Simulation summary

Calculations on the initial uptake of tetrakis(dimethylamido)hafnium after the inhibitor butylphosphonic acid (100 Pa; a layer with a one-molecule gap in each cell wherever it stays) on clean Cu(111) compared with amorphous SiO₂ with an OH density of 4.1 nm⁻² (precursor supplied at 10 Pa) with transition-state theory on rev-vdW-DF2//r2SCAN+rVV10 (no better than guessing on published processes) (remark: this method missed its lab check on sticking probabilities; first steps on ideal surfaces, not a film's selectivity; one patch of a glass that a learned potential made; the slab has a lower form; this approach missed its lab check on selectivity; uptake on Cu(111) may be too low; uptake on SiO2 may be too high) yield a log10[uptake rate on Cu(111) / uptake rate on SiO₂] at 150 °C of -24.3, a log10[uptake rate on Cu(111) / uptake rate on SiO₂] at 250 °C of -21.4 and a log10[uptake rate on Cu(111) / uptake rate on SiO₂] at 350 °C of -19.5.